compound & system & theory & remark & result \\
\hline
α-cristobalite SiO2(101) with a single-silanol density of 4.9 nm⁻² & band of the bend of CH bonded to two C and Hf (mixed with the C-C stretch of CH bonded to two C and Hf; the highest in wavenumber of 6 such; 4 modes per cell) at the reacting site after the step O-H* + HfCp2Me2 → O-Hf(C5H5)2Me* + CH4, lateral cell size 1.6 nm² & r2SCAN+rVV10 & such values missed their lab check in r2SCAN+rVV10; the product may have lower forms & harmonic wavenumber of the lowest mode in the band 1461 cm-1; highest harmonic normal-mode frequency within the band 1472 cm-1 \\
β-phase Si3N4 (0001) surface with areal densities of 6.0 NH2/nm² and 6.0 NH/nm² & band of the rock of NH2 bonded to Si (4 modes per cell) at the reacting site before the step Ru(chd)(CO)3 → Ru(chd)(CO)2* + CO (chd = 1,3-cyclohexadiene), lateral cell size 1.5 nm² & r2SCAN+rVV10 & such values missed their lab check in r2SCAN+rVV10; less sure, as it couples to atoms that were held & harmonic wavenumber of the lowest mode in the band 872 cm-1; highest harmonic normal-mode frequency within the band 908 cm-1; harmonic vibrational frequency for an electric field normal to the surface 894 cm-1; ω_harm (E ∥ surface) 882 cm-1 \\
O/W(110) (2×1), 0.5 ML in threefold hollow sites & band of the rock of CH3 bonded to Si (mixed with the antisymmetric Si-C stretch of CH3 bonded to Si; the 2nd highest in wavenumber of 3 such; 2 modes per cell) at the reacting site after the step SiMe3(NMe2) → SiMe3* + NMe2*, lateral cell size 1.1 nm² & r2SCAN+rVV10 & such values missed their lab check in r2SCAN+rVV10; the product may have lower forms & harmonic wavenumber of the lowest mode in the band 757 cm-1; highest harmonic normal-mode frequency within the band 767 cm-1 \\
Si0.5Ge0.5(100) decorated with OH on each dimer's Si atom and H on its Ge atom, zigzag along the row & band of the bend of GeH bonded to three Si (2 modes per cell) at the reacting site after the step O-H* + SiMe3(NMe2) → O-SiMe3* + HNMe2, lateral cell size 1.2 nm² & r2SCAN+rVV10 & one random arrangement of the alloy; the product may have lower forms & harmonic wavenumber of the lowest mode in the band 536 cm-1; highest harmonic normal-mode frequency within the band 566 cm-1 \\
bare Mo(110) & band of the W-F stretch of F bonded to Mo and W (2 modes per cell) at the reacting site before the step WF5* → WF4* + F* (earlier: WF6 dissociates at its bond to F), 1.1 nm² cell & r2SCAN+rVV10 & such values missed their lab check in r2SCAN+rVV10 & harmonic wavenumber of the lowest mode in the band 499 cm-1; highest harmonic normal-mode frequency within the band 517 cm-1 \\
clean Ir(111) & band of the bend of CH bonded to two C and Co (mixed with the C-C stretch of CH bonded to two C and Co; the 4th highest in wavenumber of 6 such; 2 modes per cell) at the reacting site after the step CoCp(CO)2 → Co(C5H5)(CO)* + CO*, lateral cell size 1.0 nm² & r2SCAN+rVV10 & such values missed their lab check in r2SCAN+rVV10; the product may have lower forms & harmonic wavenumber of the lowest mode in the band 1016 cm-1; highest harmonic normal-mode frequency within the band 1022 cm-1 \\
H2S/zb-ZnS(110) (one molecule per top-layer Zn, 1/3 dissociated into SH and H) & band of the rock of SH2 bonded to Zn (mixed with the wag of SH2 bonded to Zn; 3 modes per cell) at the reacting site before the step S-H* + SiMe3(NMe2) → S-SiMe3* + HNMe2, lateral cell size 1.2 nm² & r2SCAN+rVV10 & - & harmonic wavenumber of the lowest mode in the band 584 cm-1; highest harmonic normal-mode frequency within the band 610 cm-1 \\
(0001)-oriented α-Al2O3 with a hydroxylated surface (15.3 bridging OH sites/nm²) & band of the umbrella of CH3 bonded to Si (2 modes per cell) at the reacting site before the step O-H* + O-SiMe2(NMe2)* → (O)2SiMe2* + HNMe2 (earlier: SiMe2(NMe2)2 binds at O-H and loses NMe2 as HNMe2), lateral cell size 1.4 nm² & r2SCAN+rVV10 & such values missed their lab check in r2SCAN+rVV10 & harmonic wavenumber of the lowest mode in the band 1242 cm-1; highest harmonic normal-mode frequency within the band 1254 cm-1 \\
bare GaN(10-10) & band of the symmetric Ga-N stretch of N bonded to three Ga and Hf (mixed with the skeletal bend at Ga bonded to four N; 2 modes per cell) at the reacting site after the step Hf(NMe2)4 → Hf(NMe2)3* + NMe2*, 1.0 nm² cell & r2SCAN+rVV10 & the product may have lower forms & harmonic wavenumber of the lowest mode in the band 441 cm-1; highest harmonic normal-mode frequency within the band 446 cm-1 \\